With B3LYP-D4/C-PCM with no outer waters, we obtain for aqueous-phase [Bi(NH2OH)(H2O)7]3+ (dodecahedral, singlet, ligand bound by 1 O on N, protonated at amine N; ligand, in any protonation state: hydroxylamine) a bond length from Bi to the ligand's O on N of 2.306 Å, a shortest Bi–Ow bond distance of 2.504 angstrom and a Bi–H2O bond length (max) of 2.625 angstrom.